First-principles data

Compound	Symmetry	System	Method	Remark	Result
added In atom in a-NbN	-	inserted into the largest voids, then relaxed, average over sites	PBEsol on r²SCAN geometries	the same calculation in r2SCAN missed its lab check; a learned potential made the glass; other atoms move most in some hops; the glass settled further at some sites; single hops understate the barrier to diffusion	Em of the easiest single hop 2.03 eV
interstitial O near the interface of Al2O3 on Ga-terminated GaAs(001)	-	2.4 Å into the GaAs from interface 2, the lower cation-terminated (001) face of GaAs against Al2O3, bonded to 1 As + 1 Ga at charge 0, bonded to 4 Ga at charge -2, Fermi level at the VBM of GaAs, against O2 molecules	r²SCAN	one site in one model; its depth differs with its charge; not checked against measurements	formation energy (q = -1) 0.79 eV; formation energy (q = -2) 0.81 eV
Rh(PF3) adsorbed on Rh(100)	-	-	rev-vdW-DF2	a ligand is bound by another atom than usual	shortest adsorbate-surface Rh-Rh bond length 2.49 Å; shortest P–Rh bond length between adsorbate and surface 2.27 Å; maximum F–P bond distance in the adsorbate 1.70 Å; intramolecular Rh–F bond length of the adsorbed species 2.39 Å
wurtzite ZnO doped with Al (8.33% of cation sites), charge-compensated by cation vacancies (4.17% of cation sites)	-	unstressed, one Zn42Al4O48 SQS, uniform polarity inversion across the flat-layer hexagonal state	r²SCAN	the same calculation in r2SCAN+rVV10 missed its lab check; real films switch at far lower fields	ideal coercive field from the steepest point of the switching energy profile, forward 17.9 MV/cm; backward intrinsic coercive field (maximum-slope estimate from the switching path) 17.0 MV/cm
non-crystalline In–Ga–Zn oxide with [In]:[Ga]:[Zn] = 2:1:3	-	O atom (bonded to 1 In, 1 Ga and 2 Zn at 1.89 to 2.17 Å), pristine, quenched model 6	LAK on r²SCAN geometries	such values missed their lab check; a learned potential made the glass	C_Q(¹⁷O) 1.69 MHz
4H-CSi	-	silver incorporated on the silicon sublattice (AgSi), 4H polytype, charge -1, spin 1, on the hexagonal site of Si, about C3v symmetry, nucleus: C with 3 Si at 1.83 to 1.84 Å and 1 Ag at 2.14 Å, with the most spin, mean of 3 alike	r²SCAN on HSE06 geometries	in a test radical the isotropic part was over 25% off the all-electron value	¹³C Fermi contact term a 31.8 MHz; anisotropic ¹³C HFC A_aniso (A∥ = A_iso + 2A_aniso) 17.2 MHz
non-crystalline In–Ga–Zn oxide with [In]:[Ga]:[Zn] = 4:2:3	-	O atom (bonded to 2 In, 1 Ga and 1 Zn; to 1 In, 1 Ga and 1 Zn without the defect; 2.97 Å from the defect) at an O vacancy holding one H (charge -1; as H on metal; the missing O was bonded to 1 In, 1 Ga and 1 Zn; nearest metals Ga at 1.8 Å, Zn at 2.5 Å, In at 2.6 Å, Zn at 3.0 Å and In at 3.5 Å)	r²SCAN	such values missed their lab check; a learned potential made the glass; it may ionize in a larger cell; metals trap two of the electrons, and in HSE06 such forms are almost never as stable as charge +1	C_Q(¹⁷O) 2.59 MHz; asymmetry parameter η of the electric field gradient tensor 0.85
splitting of surface-bound AlCl3 into surface-bound AlCl2 and Cl on the Al/Sc-terminated (111) face of Al3Sc already carrying 10.3 adsorbed scandium atoms per square nanometer	-	1.16 nm² surface supercell	harmonic transition-state theory on optB88-vdW//rev-vdW-DF2	the same calculation in rev-vdW-DF2 missed its lab check on clean surfaces' barriers; the surface itself rearranges; the program warned about an electronic state; may be too fast, as any rise to the separated fragments isn't counted	log10 of the reactive sticking probability at 300 °C 0.0
GaN(10-10), with one F on each top Ga and one H on each top N, after adsorbing 8.1 HF per nm²	-	removal of one surface atom as NH3(g), 0.99 nm² cell	rev-vdW-DF2//r²SCAN+rVV10	not checked against measurements; a rebuilt layer, which a real surface needn't reach; an upper bound	lowest-energy removal cost among the sites examined, any ligands taken off the surface 1.62 eV
non-crystalline In–Ga–Zn oxide with [In]:[Ga]:[Zn] = 4:1:1	-	In atom (bonded to 5 O; 3.96 Å from the defect) at interstitial H (charge -1; as a hydroxyl; nearest metals In at 2.5 Å, In at 2.7 Å, In at 2.8 Å, In at 3.2 Å and In at 3.3 Å)	HSE06 on r²SCAN geometries	such values missed their lab check, which had only other elements; a learned potential made the glass; metals trap two of the electrons, and in HSE06 such forms are almost never as stable as charge +1; includes a lasting rearrangement of the glass	C_Q(¹¹⁵In) -328 MHz
a single Ir adatom on V(110)	-	-	transition-state theory on PBEsol	the same calculation in r2SCAN+rVV10 missed its lab check on barriers	hop frequency per pathway in the easiest direction at 25 °C 11000 s⁻¹; hop frequency per pathway in the easiest direction at 100 °C 460000 s⁻¹; hop frequency per pathway in the easiest direction at 250 °C 3.3e+07 s⁻¹; hop frequency per pathway in the easiest direction at 400 °C 3.6e+08 s⁻¹
C vacancy near the SiO2/4H-SiC(11-20) interface	-	interface 1, 6.9 Å deep in SiC (4H polytype), site with Si coordination number 4	HSE	one site in one model	total spin magnetisation in charge state -2 0.00 Bohr magnetons; d_min(Si–Si) across the vacancy, q = -2 2.45 Å
elementary step SiH3CH3* → SiH2CH3* + H* on the Si termination of NbSi2(10-12) at 16.3 nm⁻² F precoverage	-	1.53 nm² surface supercell	harmonic transition-state theory on RPBE//rev-vdW-DF2	the layer has a lower arrangement that the search missed; the surface itself rearranges; the layer rearranges into a higher form than its reference, and a lower one may exist; may include a further rebuilding of the surface	log10 of the reactive sticking probability at 300 °C, assuming no blocking by the layer -24.9
diamond cubic Si	Fd-3m, cubic	tellurium–germanium complex (TeSi–GeSi), spin magnetic moments of 0 and 1 μB in charge states +2 and +1, respectively	HSE	such values missed their lab check	emission bandwidth at 0 K for electron capture by a center of charge +2 0.07 eV; FWHM at 0 K of the luminescence from hole capture by a centre of charge +1 0.07 eV
Cl-doped 2H-MoS2 (P63/mmc, 6.25% of S sites substituted, 2.3×10²¹ cm⁻³)	-	layered bulk, q = 0 dopants in a periodic supercell, cell fixed at the host r2SCAN+rVV10 lattice, dopant site 3m, spin-orbit coupling not included	HSE06 on r²SCAN+rVV10 geometries	not checked against measurements; another form is close in energy, and other methods may prefer it	electron Fermi energy (EF − Ec) from the unperturbed host band structure at the same carrier concentration 0.186 eV; Fermi-level density of states N(EF) for the same number of electrons in rigid host bands 1.8e+22 per eV per cm³
clean (100) surface of MgO	-	C atom (in C5HF6O2; bonded to 3 F and C; one of 2 alike) of reacted hexafluoroacetylacetone (enol) (split into C5HF6O2 (on Mg) and H (on O)), θ = 0.71 nm⁻²	r²SCAN ΔSCF on r²SCAN+rVV10 geometries	its lab check passed, but had no case like this; other products may be lower; less sure, as electrons probably drifted into a level that the hole pulls down	BE(C 1s) relative to E_vac of the surface prior to adsorption (single-line experimental calibration) 297.18 eV
CH2 on acac-precovered Mo(110) (2.3 acac/nm²)	-	1.75 nm² cell, acac: acetylacetonate	RPBE//rev-vdW-DF2	the same calculation in rev-vdW-DF2 missed its lab check on clean surfaces; the layer rearranges into a lower form than its reference; the clean surface's cell may differ in width	change in E_ads with respect to the pristine surface (positive = less strongly bound) 0.32 eV
freestanding HfO2 thin film with (111) orientation and 5 cation layers derived from the R3 bulk structure	-	indexed on a 5.1 × 5.1 × 5.1 Å cell, with 2 × (O replaced by NH) on each face per 44 Å² cell, faces named by its polarization as cut	LDA on r²SCAN+rVV10 geometries	not checked against measurements; the film left that phase as it relaxed, and what it became depends on the search; rough, as the bare film leaves this phase	ΔE_rxn of the bare slab with NH3, evolving H2O, per O exchanged for NH (negative if exothermic) 0.908 eV
SiO2 on Si0.75Ge0.25(001) pseudomorphic to Si	-	Si dangling bond (backed by two Si and one Ge, a model of the Pb1 centre) near the interface, 1.0 Å into the Si0.75Ge0.25 from interface 1, total charge +1, reaction: Si-F → bare Si + F in a nearby bond	HSE	one path at one site in one model; the bonds that change differ from those named; not checked against measurements	TS energy w.r.t. neutral passivated site + h⁺ at E_VBM(Si0.75Ge0.25) 2.33 eV
bare β-Si3N4(0001)	-	C atom (bonded to 2 H, O and C; C-O 1.41 Å, C-C 1.51 Å; one of 2 alike) of intact adsorbed Si(OEt)4, coverage 0.67 per nm²	r²SCAN+rVV10	the surface is metastable, as it has a lower form; partly dissociated, with a bond stretched by over 18%	length of the shortest carbon–hydrogen bond 1.09 Å; distance from C to its farthest bonded H neighbor 1.10 Å; z − z(top heavy atom of the adsorbate-free surface) 2.5 Å
Si4O5N2 (amorphous)	-	one NH3 molecule, at one cell's bottleneck, in a ring of 8 Si, 3 N and 5 O atoms, centred 2.03 Å from the nearest atom of the undisturbed glass, closest contact H to O 1.94 Å	transition-state theory on r²SCAN+rVV10	not checked against measurements; a learned potential made the glass; may hold only below about 10^-3 Pa; a lower path may be missing; uncertain by an order of magnitude or more; a real film may be far more permeable	base-10 logarithm of the gas permeability of that cell in mol/(m·s·Pa) at 25 °C in the dilute limit -42.6
cubic HfN	Fm-3m, cubic	antimony diffusing by the vacancy mechanism, on the N sublattice, in a pair with one N vacancy	r²SCAN	not checked against measurements	solute–vacancy binding energy (positive = attractive) 0.40 eV
In-Zn-O in the amorphous phase (In:Zn at. ratio 1:2)	-	In atom (with a share of the trapped electrons; neighbours O at 2.10, 2.13, 2.17 and 2.18 Å; nearest metal In at 2.91 Å; 2.94 Å from the defect) at interstitial H (charge -1; as a hydroxyl; nearest metals Zn at 2.5 Å, Zn at 2.6 Å, Zn at 2.7 Å, Zn at 2.8 Å and Zn at 2.9 Å)	LAK ΔSCF on r²SCAN geometries	not checked against measurements; a learned potential made the glass; it may ionize in a larger cell; metals trap two of the electrons, and in HSE06 such forms are almost never as stable as charge +1; includes a lasting rearrangement of the glass; without the cell's charged background, about 0.2 eV higher per unit of positive charge	ΔEB(In 3d) with respect to the pristine-film In average -0.47 eV
α-Al2O3	R-3c	La on Al's site next to a vacancy of O, net spin 1 μB at charge +1 and 0 μB at charge 0	HISS	such values missed their lab check	relaxation energy in charge state +1, from the equilibrium geometry of charge state 0 1.51 eV; Huang–Rhys factor on the q = +1 potential energy surface, starting from the q = 0 structure 27; effective mode energy in charge state +1, one-dimensional +1/0 configuration coordinate 48 meV; relaxation energy in charge state 0, from the equilibrium geometry of charge state +1 1.47 eV; Huang–Rhys factor on the q = 0 potential energy surface, starting from the q = +1 structure 26; effective mode energy in charge state 0, one-dimensional +1/0 configuration coordinate 48 meV